## cubic nickel silicide NiSi2 in Fm-3m, nickel-on-silicon antisite (NiSi)
RPBE + dilute-defect thermodynamics results
remark: not checked against measurements; which defect holds an off-stoichiometry is unsure
effective formation energy at 300 °C in the stoichiometric crystal: 0.94 eV
E_f^eff (300 °C, 0.2 at.% excess Ni): 0.00 eV
E_f^eff (300 °C, 0.2 at.% excess Si): 1.99 eV

## gaseous RhI(CO)2, name: dicarbonyliodorhodium
ωB97M-V//ωB97X-D3(BJ) results
2S+1 (ground state): 1

## [Si(C2H3O2)2(OH)4]²⁻(aq), octahedral, singlet, ligand bound by 2 carboxyl O; ligand, in any protonation state: acetate
ωB97M-V/SMD//B3LYP-D4 with no outer waters results
Wiberg bond order, Si–carboxyl O (minimum): 0.35
maximum bond order (Wiberg) between Si and a coordinated carboxyl O: 0.36
minimum silicon–hydroxide Wiberg bond index: 0.58
max. WBI(Si–OH): 0.62

## amorphous Si3N4 slab terminated by NH2 (4.3 nm⁻²) and NH (4.3 nm⁻²), surface Si atom (bonded to 4 N, and to N of the adsorbate; 1.7 Å below the adsorbate-free surface's top heavy atom) beside intact adsorbed NH3, θ = 0.86 nm⁻²
r2SCAN ΔSCF on r2SCAN+rVV10 geometries results
remark: its lab check passed, but had no case like this; one small patch, and a learned potential made the glass; the surface is metastable, as it has a lower form
Si 2p3/2 core-level binding energy (CLBE, from the surface's pre-adsorption vacuum level, aligned to one measured peak): 105.50 eV
ΔE_B(Si 2p3/2) relative to the substrate line: 0.27 eV
Si 2p3/2 initial-state shift vs. the substrate line: 0.24 eV
final-state component of the Si 2p3/2 CLS (referenced to the substrate line): 0.03 eV

## Hf-substituted rutile TiO2 (4 Hf_Ti per 8-f.u. cell), one SQS realization, zero-stress geometry, s.g. Cm, axes in the parent rutile setting with a ≤ b
GGA-PBEsol results
remark: not checked against measurements; the cell is polar, so this may be a frozen ferroelectric's response; undoped rutile TiO2 comes out much too soft; includes local shifts around the defects
ionic polarization calculated from formal charges: 9.5 μC/cm²

## amorphous In-Ga-Zn oxide (In:Ga:Zn = 1:3:6), O atom (neighbours Ga at 1.88 Å (which has 4 O), Ga at 1.91 Å (4 O), Zn at 1.97 Å (3 O); 5.93 Å from the defect) at an O vacancy holding one H (charge 0; as H on metal; the missing O was bonded to 2 Ga and 2 Zn; nearest metals Zn at 1.8 Å, Zn at 2.2 Å, Ga at 2.7 Å, Ga at 3.1 Å and Ga at 3.4 Å)
r²SCAN results
remark: a learned potential made the glass; this form is never the stable one in HSE06
local s spin magnetization inside the PAW sphere: 0.010 electrons
spin-up minus spin-down p occupancy of the atom's PAW sphere: 0.054 electrons

## polar Pca2₁ HfO2 with cation-site Al and anion-site F fractions of 6.25% and 3.12% respectively, zero stress, one Hf30Al2O62F2 special quasirandom structure (SQS)
r²SCAN results
remark: not checked against measurements
calculated band gap (counting any defect levels): 5.0 eV

## InGaZnO4 with an amorphous structure, In atom (bonded to 6 O at 2.10 to 2.27 Å), pristine, quenched model 6
HSE06 on r2SCAN geometries results
remark: such values missed their lab check, which had only other elements; a learned potential made the glass
nuclear quadrupole interaction constant C_Q(¹¹⁵In): -166 MHz

## bare m-WO3(001) surface, ordered monolayer of the carboxylic acid C19H38O2 (R-COOH → RCOO* + H*, R = octadecyl, H* on a surface anion), packing density 1.84 molecules/nm², 1 per supercell
rev-vdW-DF2 results
remark: this kind of calculation missed its lab check; such tilts were far too large; protons moved, so the layer isn't quite the equation's product
tail-group tilt (from surface normal): 71 degrees

## amorphous SiO2 with 4.1 F/nm², reaction Si* + F* + H(Me2amd)(g) → Si(Me2amd)* + HF(g) (Me2amd = N,N'-dimethylacetamidinate) at a top Si atom (originally bonded to 3 O and 1 F), 1.45 nm^2 surface supercell
RPBE//r2SCAN+rVV10 results
remark: not checked against measurements; a state may be metastable; one patch of a glass that a learned potential made
ΔE_uptake of the ligand: 1.07 eV

## SiH2F* dissociation to SiHF* + H* on Ni-terminated δ-Ni2Si(100) (cell axes ordered b < a < c)
RPBE//rev-vdW-DF2 results
remark: not checked against measurements
surface reaction energy ΔE, each adsorbate in its own cell: 0.30 eV

## gas-phase reaction Zn(acac)2(PMe3) → Zn(acac)2 + PMe3, acac: acetylacetonato
a collision-limit estimate on r2SCAN-D4//PBE0-D3(BJ) results
remark: not checked against measurements
log10(k∞,max/s⁻¹) at 200 °C: 12.0
log10(k∞,max/s⁻¹) at 300 °C: 12.9

## gaseous RhHCl4
ωB97M-V//ωB97X-D3(BJ) results
remark: the singlet is spin-contaminated, so the true gap may be twice this; a species has a lower, rearranged form
singlet–triplet splitting E(S) − E(T): 5.3 kJ mol⁻¹

## monoclinic (P21/c) ZrO2 with In on 12.5% of the cation sites and Nb on 12.5% of the cation sites, stress-free, one quasi-random Zr24In4Nb4O64 cell
r2SCAN+rVV10 results
remark: not checked against measurements
E − E_Pca2_1: -22.2 meV per formula unit

## polar orthorhombic (space group No. 29) ZrO2 with Ce on 6.25% of cation sites, the dopants arranged to fill adjacent cation planes normal to c in turn, no applied stress or strain, modeled with a Zr30Ce2O64 cell
r2SCAN+rVV10 results
ρ: 6.098 g cm⁻³
effective polar phonon frequency ω_eff: 296 1/cm

## pristine α-Al2O3(0001), Cl atom (in Cl3Hf; bonded to Hf, and to Al of the surface; Cl-Hf 2.67 Å, Cl-surface Al 2.30 Å) of the adsorbed product of the step HfCl4 → HfCl3* + Cl*, θ = 0.73 nm⁻²
PBEsol ΔSCF on r2SCAN+rVV10 geometries results
remark: not checked against measurements; the product may have lower forms
ΔBE(Cl 2p3/2) vs. Cl bonded to Hf in HfCl4(g): -1.91 eV

## gaseous FeI(CO), name: carbonyliodoiron
binary-encounter-Bethe (BEB) theory on Hartree-Fock orbitals with an ωB97M-V threshold results
remark: not checked against measurements; Hartree-Fock's electronic state may differ from DFT's
σ_ion (total, electron impact, 70 eV): 10.6 Å²
σ_ion (total, electron impact, 100 eV): 10.2 Å²
σ_ion (total, electron impact, 200 eV): 8.16 Å²
σ_ion (total, electron impact, 500 eV): 4.94 Å²
σ_ion (total, electron impact, 1000 eV): 3.06 Å²

## R-type MoSe2 homobilayer with AbA AbA stacking, out-of-plane pressure of 0.5 GPa, stacking labeled bottom to top, anions in uppercase
r2SCAN+rVV10 results
remark: not checked against measurements
ΔE (ΔH under pressure) vs. AbA BcB stacking: 89.41 meV per unit cell
distance from the top atomic plane of the lower layer to the bottom atomic plane of the upper layer: 3.773 angstrom

## Σ9 (111)/(-1-15)[1-10] asymmetric tilt grain boundary in bcc Nb
r²SCAN results
remark: not checked against measurements; may depend on the cell's size
work of separation from the relaxed surface energies of the pristine crystal: 3.76 J m-2

## cubic Ta in Im-3m, vacancy-assisted silver migration, substituting for Ta, as a complex with a vacant Ta site
RPBE on r2SCAN geometries results
remark: the same calculation in r2SCAN missed its lab check on differences between solutes
Q with thermal equilibrium vacancies: 3.64 eV
extrinsic diffusion activation energy (fixed vacancy concentration): 0.69 eV

## cubic Y2O3 in Ia-3, vacant oxygen site paired with a vacant yttrium site (VO–VY), most stable configuration of each charge state
r²SCAN results
remark: the supercell may bias an open shell's anisotropy; not checked against measurements
biaxial strain coefficient of the defect formation energy ((001) plane, tensile positive), lowest value over all orientations, charge state -2, Fermi energy at the valence-band edge: -103 meV/%
upper bound over defect orientations of the formation energy change per unit tensile biaxial strain in the (001) plane, charge -2, Fermi level at VBM: -70 meV/%
minimum ∂E_form/∂ε over orientations, uniaxial tension along [110] with lateral relaxation, charge state -2, Fermi level at E_v: -79 meV/%
upper limit over orientations of the formation energy vs. tensile strain slope, uniaxial stress along [110], charge -2, Fermi energy at the valence band edge: 9 meV/%

## Sr-doped polar orthorhombic HfO2 (Pca2₁) with Sr on 3.12% of cation sites and charge-compensating vacancies on 1.56% of O sites, (001) film with ε_xx = ε_yy = 0% in the film plane, one Hf31SrO63 SQS supercell, homogeneous reversal, former spacer layers carrying the polarization afterwards and former polar layers acting as spacers
r2SCAN+rVV10 results
remark: not checked against measurements; the band's highest image may be no saddle
ferroelectric switching barrier: 76.9 meV per formula unit

## Nb single atom on pristine 1T-phase PtSe2 monolayer, free-standing
rev-vdW-DF2 on r2SCAN+rVV10 geometries results
remark: not checked against measurements; may not be converged
trans-sheet penetration energy barrier measured from the as-landed position: 0.92 eV

## boron ad-atom on a single freestanding sheet of 2H-phase MoS2
r2SCAN+rVV10 with spin–orbit coupling results
remark: the same atoms are lower as another defect; such values missed their lab check
charge-state transition level (+/0) referenced to the VBM: 0.86 eV
donor ionization energy (+/0): 0.87 eV
vacuum-referenced (+1/0) charge transition level: -5.26 eV
acceptor ionization energy (0/-): 1.82 eV
charge-state transition level (0/-) under the CBM: -0.09 eV
vacuum-referenced (0/-1) charge transition level: -4.31 eV

## gaseous ReOF3, name: trifluorooxorhenium
B2GP-PLYP-D3(BJ)//ωB97X-D3(BJ) results
remark: not checked against measurements
vertical IE: 10.15 eV
adiabatic ionization potential: 9.53 eV
EA_v: 1.95 eV
adiabatic electron affinity: 2.98 eV
vertical detachment energy (VDE) of the anion: 3.46 eV

## amorphous indium gallium zinc oxide with an atomic ratio of In:Ga:Zn = 2:1:3, O atom (bonded to 2 In and 1 Ga; 2.50 Å from the defect) at an O vacancy (charge 0; the missing O was bonded to 1 In, 1 Ga and 2 Zn; nearest metals Ga at 1.7 Å, In at 1.9 Å, Zn at 2.0 Å, Zn at 2.6 Å and Ga at 2.8 Å)
r²SCAN results
remark: not checked against measurements; a learned potential made the glass; it may ionize in a larger cell; with the core hole its sign may differ
O 1s binding energy shift in the initial-state approximation, relative to the O mean in the pristine film: -0.03 eV
initial-state ΔBE(O 1s) vs. the same atom without the defect: -0.17 eV

## cubic BN in F-43m, oxygen-for-nitrogen substitution (ON), most stable configuration of each charge state
DD-r2SCAN results
remark: not checked against measurements
lowest principal value of the force dipole tensor at defect charge q = -1, Fermi level at the top of the valence band (positive when it dilates the crystal): 3.4 eV
intermediate principal value of the elastic dipole tensor (positive = expansive) for charge state -1, Fermi level at the VBM: 14.1 eV
largest elastic dipole eigenvalue at charge -1, Fermi energy at the valence-band maximum (positive if the lattice expands): 18.3 eV

## reaction Rh(MeCp)(chd)* + O* → Rh(cyclo[CH2CHCHCHCHCH])(MeCp)* + OH* on Rh(211), chd: 1,3-cyclohexadiene
optB88-vdW//rev-vdW-DF2 results
remark: this method puts whole depositions too far uphill; a bond is so stretched that an adsorbate may be little more than its pieces
surface reaction energy ΔE, each adsorbate in its own cell: -2.18 eV

## Si at the coincidence interface of Cu(111) with Si-terminated 3C-SiC(111), one solute atom per 0.72 nm², matched at 13:9 surface cells, rotated by 13.9°, SiC strained by -1.4% and -1.4%
RPBE results
remark: the same calculation in r2SCAN missed its lab check; an idealized interface, with no sites tried inside the SiC; the conductor would break within itself first
change in ideal work of separation per segregant atom, Rice-Wang thermodynamic model, segregant on the Cu fracture surface (negative if embrittling): 0.04 eV

## H adsorbed on clean RuAl(110), coverage 4.0 nm⁻², 1.00 nm^2 surface supercell
rev-vdW-DF2//r2SCAN+rVV10 results
remark: r2SCAN+rVV10 missed its lab check on level shifts; r2SCAN+rVV10's magnetism here may be an artefact
Φ: 4.95 eV
ΔWF vs. unmodified surface: 0.02 eV

## Ge–Ge scission by HF in aqueous media (germanium modeled as the GeH2(OH)–GeH3 cluster), 3 additional explicit H₂O, etchant at 1 mol L⁻¹, associative reaction path
ωB97M-V/SMD//B3LYP-D4 results
remark: this method missed its lab check
reactant-complex free energy at 25 °C, referenced to the free reactants: 17.7 kJ mol⁻¹
ΔG(separated reactants → TS1) for Ge-F formation with 4 H transfers at 25 °C: 65.6 kJ mol⁻¹
Gibbs free energy of the first intermediate (adduct) relative to the separated reactants at 25 °C: 5.8 kJ mol⁻¹
free energy of intermediate 2, with the bond cleaved and a new group on the centre, relative to the isolated reactants at 25 °C: 140.8 kJ mol⁻¹
ΔG_PC relative to isolated reactants (T = 25 °C): 0.7 kJ mol⁻¹

## O vacancy with 2 neighboring O replaced by 2 N, near the a-SiO2/a-InGaZnO4 interface, a-InGaZnO4 side of interface 1, d = 1.3 Å
HISS results
remark: one site in one model; one charge is only metastable; the glass itself may hold the carrier; the same calculation in HSE06 missed its lab check
0/-1 CTL referenced to the VBM of amorphous InGaZnO4: 4.50 eV
0/-2 CTL referenced to the VBM of amorphous InGaZnO4: 3.96 eV